Compound, Space group, Theory, Result
CaIrCuGe2, I-4m2, DFT-r2SCAN, shortest Cu–Ge bond length 2.45 Å; shortest Ir–Ge bond length 2.45 Å; shortest Ca–Ge bond length 3.19 Å
Ti3GeO, Cmcm, DFT-r2SCAN, shortest Ti–O bond length 2.06 Å; shortest Ti–Ge bond length 2.57 Å
Cs2Pd3Po4, Fmmm, r²SCAN+rVV10, shortest Pd–Po bond length 2.71 Å; d_NN(Cs–Cs) 3.96 Å
CoPd5Cu4, P4/mmm, DFT-r2SCAN, shortest Pd–Cu bond length 2.57 Å; shortest Co–Pd bond length 2.60 Å
Rb2SrInSb2, Ibam, r²SCAN+rVV10, shortest In–Sb bond length 3.12 Å; shortest Sr–Sb bond length 3.27 Å; shortest Rb–Sb bond length 3.67 Å
K8Bi2Se, Immm, r²SCAN+rVV10, shortest K–Se bond length 3.25 Å; d_NN(K–K) 3.49 Å; shortest K–Bi bond length 3.63 Å
Y8MgNi2Al, Imm2, DFT-r2SCAN, shortest Y–Ni bond length 2.79 Å; d_NN(Mg–Mg) 2.97 Å; shortest Mg–Al bond length 2.99 Å; shortest Y–Al bond length 3.21 Å; shortest Y–Mg bond length 3.34 Å
CsDyZnTe3, Cmcm, r²SCAN+rVV10, shortest Zn–Te bond length 2.63 Å; shortest Dy–Te bond length 3.06 Å; shortest Cs–Te bond length 3.81 Å
Pd12Au3Sn, P4/mmm, DFT-r2SCAN, shortest Pd–Au bond length 2.79 Å; d_NN(Pd–Pd) 2.79 Å; shortest Pd–Sn bond length 2.79 Å
Gd3OsAl3Ge2, P-62m, DFT-r2SCAN, shortest Os–Al bond length 2.65 Å; shortest Al–Ge bond length 2.81 Å; shortest Gd–Os bond length 2.91 Å
Zr3PdAl3Ge2, P-62m, DFT-r2SCAN, shortest Pd–Al bond length 2.56 Å; shortest Al–Ge bond length 2.64 Å; shortest Zr–Pd bond length 2.81 Å
Ca4IrGa3, Pmm2, DFT-r2SCAN, shortest Ir–Ga bond length 2.45 Å; d_NN(Ga–Ga) 2.58 Å; shortest Ca–Ir bond length 2.96 Å; shortest Ca–Ga bond length 3.06 Å
CsNiAsO4, R-3, r²SCAN+U, shortest As–O bond length 1.67 Å; shortest Ni–O bond length 2.08 Å; shortest Cs–O bond length 2.96 Å
MgPd3Sn2, C2/m, DFT-r2SCAN, shortest Pd–Sn bond length 2.59 Å; shortest Mg–Pd bond length 2.66 Å
CsCl-type SmCd, Pm-3m, DFT-r2SCAN, shortest Sm–Cd bond length 3.28 Å
Sc2Co5P3, Cmc21, DFT-r2SCAN, shortest Co–P bond length 2.19 Å; shortest Sc–P bond length 2.55 Å; shortest Sc–Co bond length 2.66 Å